DFT results

gaseous bis(cyclopentadienyl)iron (FeCp2), C atom (bonded to H, 2 C and Fe; one of 10 alike), isolated molecule by r2SCAN+rVV10 -> bond length C-H 1.08 Å, bond length C-C 1.43 Å, bond length C-Fe 2.03 Å
nickel disilicide (NiSi2) [Fm-3m, cubic], random distribution of interstitial carbon, 2.9 per 100 lattice sites by GGA-PBEsol (remark: many defects may have changed form on relaxing) -> typical distance from C to the nearest C 4.60 Å, typical distance from C to the nearest Ni 1.91 Å, typical distance from C to the nearest Si 1.80 Å, typical distance from Ni to the nearest Ni 3.69 Å, typical distance from Ni to the nearest Si 2.30 Å, typical distance from Si to the nearest Si 2.60 Å
layer of Ta adatoms on the Al-terminated (110) surface of Al3Ta, 1.4 nm² cell by r2SCAN+rVV10//rev-vdW-DF2 (remark: not checked against measurements) -> mean formation energy per adsorbate (0.7 per nm², against Ta(s)) 2.41 eV, mean formation energy per adsorbate (17.2 per nm², against Ta(s)) 0.70 eV
isolated neutral F–Hg atom pair, lowest electronic state found by scalar-relativistic r2SCAN -> highest occupied orbital energy (0.25 Å apart) -1.96 eV, highest occupied orbital energy (0.3 Å apart) -1.58 eV, highest occupied orbital energy (0.35 Å apart) -1.82 eV, highest occupied orbital energy (0.4 Å apart) -2.87 eV, highest occupied orbital energy (0.45 Å apart) -3.76 eV, highest occupied orbital energy (0.5 Å apart) -4.13 eV
Sc,F-codoped polar orthorhombic Hf0.5Zr0.5O2 (Pca2₁) with Sc on 6.25% of cation sites and F on 3.12% of anion sites, stress-free, one quasi-random Hf15Zr15Sc2O62F2 cell by DFT-LDA (remark: not checked against measurements) -> mean optical permittivity 5.24
ZrCuGa [P63/mmc, hexagonal], r2SCAN structure by r2SCAN with spin–orbit coupling (remark: the lattice has imaginary phonons at 295 K in one or more functionals) -> product ρλ of resistivity and mean free path (constant mean free path, along a) 12.1 ×10⁻¹⁶ Ω m², product ρλ of resistivity and mean free path (constant mean free path, along c) 9.06 ×10⁻¹⁶ Ω m², product ρλ of resistivity and mean free path (constant mean free path, from the conductivity's mean over directions) 10.9 ×10⁻¹⁶ Ω m²
bare Si(001) slab with the (2×1) reconstruction, band of the Si-As stretch of AsH2 bonded to Si (mixed with the motion of the slab's own bonds; one mode per cell) at the reacting site after the step AsH3(g) → AsH2* + H* (at the two atoms of one dimer (bare Si and bare Ge)), 2.4 nm² cell by rev-vdW-DF2 (remark: the product may have lower forms) -> mean length of the stretching bonds 2.402 Å
β-Ga2O3 [C2/m], vacancy of O next to a vacancy of O, charge +2, on the O site with 3 Ga at 1.84 to 1.94 Å, atom: O with 4 Ga at 1.93 to 2.10 Å, 2.5 Å from the defect by r2SCAN ΔSCF (remark: such values missed their lab check) -> core-level O 1s binding-energy shift (relative to the same site in the perfect crystal) 1.04 eV, core-level O 1s binding-energy shift (relative to the mean over O's sites in the perfect crystal) 1.15 eV, initial-state part of the O 1s shift (relative to the same site in the perfect crystal) 1.16 eV, final-state (screening) part of the O 1s shift (relative to the same site in the perfect crystal) -0.12 eV
gas-phase reaction BiH2(OEt) → BiH + EtOH by PBE0-D3(BJ) -> magnitude of the transition state's imaginary frequency 1448 cm-1, Bi-H distance in the transition state (breaking bond) 1.864 Å, Bi-O distance in the transition state (breaking bond) 2.267 Å, O-H distance in the transition state (forming bond) 1.419 Å
dissociative electron attachment to gas-phase Mo(C6H6)(CO)2 producing Mo(CO)2⁻ and C6H6 by ωB97M-V//ωB97X-D3(BJ) (remark: not checked against measurements) -> thermochemical threshold energy at 0 K 1.87 eV
gas-phase dissociation TaF5(SMe2)⁻ → TaF4(SMe2) + F⁻ by ωB97M-V//ωB97X-D3(BJ) (remark: not checked against measurements) -> dissociation energy at 0 K 3.59 eV
dissociation of CH3CH2CH3* into CH3CH2CH2* and H* on the Si-terminated TiSi(210) surface (lattice parameters b < c < a) by r2SCAN+rVV10//rev-vdW-DF2 (remark: not checked against measurements) -> reaction energy (each species adsorbed separately) 0.44 eV
InGaZnO4 [P2/m], Sn on In's site next to a vacancy of Zn, Ga and Zn ordered in rows, charge -1, on the In site with 6 O at 2.17 to 2.23 Å, atom: O with 2 Ga at 1.84 Å and 1 Zn at 2.12 Å, 2.1 Å from the defect by HSE06 ΔSCF on r2SCAN geometries (remark: such values missed their lab check) -> core-level O 1s binding-energy shift (relative to the same site in the perfect crystal) -1.16 eV, core-level O 1s binding-energy shift (relative to the mean over O's sites in the perfect crystal) -0.88 eV
gaseous WCl5(py), py: pyridine by PBE0-D3(BJ) -> dipole moment 7.51 D, HOMO energy -6.45 eV, theoretical HOMO-LUMO gap 2.42 eV, zero-point energy 258.6 kJ/mol, standard entropy at 298 K 516 J/(mol K), harmonic wavenumber of the strongest infrared band 371 cm-1
cleavage of the Si(CF3)–Cl bond in gas-phase Si(CF3)Cl by PBE0-D3(BJ)//ωB97X-D3(BJ) (remark: not checked against measurements) -> bond dissociation energy at 0 K 4.44 eV
N,N'-dimethyl-2,4-pentanediimine (enamine) adsorbed on hydroxylated α-Al2O3(0001), with 15.3 bridging OH per nm², coverage 0.73 per nm², intact by r2SCAN+rVV10 -> deformation energy of the surface 0.11 eV, deformation energy of the adsorbate 0.03 eV, interaction energy of the deformed adsorbate and surface -1.21 eV, nonlocal dispersion term of the adsorption energy -0.56 eV
tungsten monocarbide (WC) [P-6m2, hexagonal], Si randomly substituted for W, 11.8 per 100 lattice sites, or 24% of the W sites by GGA-PBEsol (remark: some light atoms bonded to each other) -> density 13.0 g/cm³, volume change from the perfect crystal with as many sites (uncertain by 0.5 points or more) -1.2 %
Cl atom transfer from adsorbed SiCl2I to the Si-terminated (112) surface of tetragonal MoSi2, leaving SiClI* by r2SCAN+rVV10//rev-vdW-DF2 (remark: the same calculation in rev-vdW-DF2 missed its lab check; the saddle has no imaginary mode on a rigid slab) -> activation barrier from the adsorbed reactant 0.19 eV
gaseous WH2F3⁺, singlet, cation of: trifluorodihydridotungsten by ωB97X-D3(BJ) -> H-W-H angle 122 degrees
monoclinic ZrO2 [P21/c], Mn on Zr's site, in its lowest form at each charge by HSE (remark: not checked against measurements) -> relaxation volume (charge -1, Fermi level at the valence band top) -0.9 Å³, relaxation volume (charge -1, Fermi level at the conduction band bottom) -0.3 Å³
anatase titanium(IV) oxide [I41/amd, tetragonal], Cu atom occupying a Ti lattice site, charge -2, spin 1/2, about C2v symmetry, nucleus: Ti with 6 O at 1.83 to 2.02 Å, 2.99 Å from the atom with the most spin, mean of 4 alike by HSE (remark: hardly checked against measurements for such a metal) -> principal ⁴⁷Ti hyperfine value (smallest in size) 0.07 MHz, principal ⁴⁷Ti hyperfine value (middle in size) 0.43 MHz, principal ⁴⁷Ti hyperfine value (largest in size) 0.58 MHz, core-polarization part of the isotropic ⁴⁷Ti hyperfine coupling -0.06 MHz
α-quartz silicon(IV) oxide [P3221, trigonal], defect pair of the O vacancy and a Sn atom occupying a Si lattice site, net spin 0 μB at charge +2 and 1 μB at charge +1 by DD-r2SCAN (remark: it has rearranged away from the named sites; one charge is never the lowest (negative U); an unsure charge correction; such values missed their lab check) -> relaxation energy (charge +2, from the geometry of charge +1) 2.24 eV, relaxation energy (charge +1, from the geometry of charge +2) 3.30 eV
Ru(0001) + 1.0 F nm⁻² (terrace), etch step *RuO + *F → RuOF(g) (the Ru is an adatom, and takes F from the terrace), 1.01 nm² cell by r2SCAN+rVV10 (remark: not checked against measurements; a higher saddle may lie on the way; a structure isn't fully relaxed; the saddle may be that of another motion) -> reverse barrier (from the adsorbed products) 0.70 eV
amorphous In-Ga-Zn oxide (In:Ga:Zn = 1:1:4), O atom (of a hydroxyl; neighbours Zn at 1.96 Å (which has 4 O), Zn at 2.01 Å (4 O), In at 2.36 Å (5 O); H at 0.980 Å; 0.98 Å from the defect) at interstitial H (charge +1; as a hydroxyl; nearest metals Zn at 2.3 Å, Zn at 2.4 Å, Zn at 2.5 Å, Zn at 2.6 Å and In at 2.7 Å), 1 eV broadening, energy scale calibrated to ZnO's measured peak by r2SCAN with a full core hole (remark: such values missed their lab check; a learned potential made the glass) -> onset of the O K-edge absorption (where the cross-section reaches 0.25 Mb) 533.92 eV, centroid of the O K-edge absorption (over 528 to 548 eV) 539.28 eV, peak energy of the O K-edge absorption (1st of 2 peaks) 537.1 eV, peak energy of the O K-edge absorption (2nd of 2 peaks) 544.6 eV
bare, unpassivated (110) InP, surface In atom (bonded to 3 P, and to Cl of the adsorbate; 0.3 Å below the adsorbate-free surface's top heavy atom) beside the adsorbed product of the step HfCl4 → HfCl3* + Cl*, coverage 0.68 per nm² by r2SCAN ΔSCF on r2SCAN+rVV10 geometries (remark: its lab check passed, but had no case like this; its calibration, in a metal, may not carry over; the product may have lower forms) -> core-level In 3d5/2 binding energy (from the vacuum level of the adsorbate-free surface, calibrated to one measured line) 449.29 eV
amorphous HfO2 with 6.7 OH per nm², after replacing 0.8 OH per nm² by Br, reaction OH(surface) + HBr(g) → Br(surface) + H2O(g), 1.20 nm² cell by rev-vdW-DF2//r2SCAN+rVV10 (remark: not checked against measurements; one patch of a glass that a learned potential made) -> mean reaction energy (from zero up to this coverage) -0.67 eV
bond-breaking step MoO2Br2* → MoO2Br* + bromine adatom on molybdenum (110) with a preadsorbed C2H5 density of 3.6 nm⁻², 1.12 nm² cell by RPBE//rev-vdW-DF2 (remark: the barrier may be too high, as the path starts above the reactants' lowest state; the saddle has no imaginary mode on a rigid slab; the layer rearranges into a higher form than its reference, and a lower one may exist) -> energy of the transition state relative to the gas-phase reactant -1.22 eV, energy of the transition state less that on the clean surface, both relative to the gas 1.85 eV
prereaction complex for the ligand exchange RhF6(g) + SiH2Cl2(g) → RhClF5(g) + SiH2ClF(g), quartet by ωB97X-D3(BJ) -> entropy at 298 K and 1 bar relative to the separated reactants -119.5 J/(mol K), total Hirshfeld charge on the first reactant's atoms -0.33 e, net spin population on the first reactant's atoms 2.00
O-vacancy complex with 2 N in place of 2 neighboring O, near the interface between amorphous Al2O3 and the amorphous InGaZnO4 beneath it, 6.4 Å into the amorphous InGaZnO4 from interface 1 by HSE (remark: one site in one model) -> net spin moment (charge state +4) 2 μB, largest Hirshfeld spin of one atom, on N (charge state +4) 0.97 μB
amorphous In-Zn mixed oxide with a molar In-to-Zn ratio of 1:2, O atom (bonded to 1 In and 3 Zn; 3.56 Å from the defect) at interstitial H (charge +1; as a hydroxyl; nearest metals Zn at 2.4 Å, Zn at 2.6 Å, Zn at 2.6 Å, In at 2.7 Å and Zn at 2.8 Å) by r²SCAN (remark: such values missed their lab check; a learned potential made the glass) -> quadrupole coupling C_Q of ¹⁷O 3.01 MHz, field-gradient asymmetry η 0.69
amorphous In-Ga-Zn oxide (In:Ga:Zn = 1:2:1), O atom (bonded to 1 Ga and 2 Zn; 3.21 Å from the defect) at an O vacancy holding two H (charge +2; as one H on metal and a hydroxyl; the missing O was bonded to 1 In, 2 Ga and 1 Zn; nearest metals Zn at 1.8 Å, In at 2.0 Å, Ga at 2.4 Å, Ga at 2.8 Å and Ga at 3.2 Å) by r²SCAN (remark: such values missed their lab check; a learned potential made the glass; includes a lasting rearrangement of the glass) -> quadrupole coupling C_Q of ¹⁷O 4.95 MHz, field-gradient asymmetry η 0.50
gas-phase reaction In(dmap)3 + H2O → In(OH)(dmap)2 + Hdmap, dmap: 1-dimethylamino-2-propoxo by ωB97M(2)//PBE0-D3(BJ) (remark: not checked against measurements; the saddle lies below the separated products; the reactants first form a complex; the barrier from the reactants' complex may be much higher) -> activation enthalpy at 298 K (one step, from separated reactants) -13.8 kJ/mol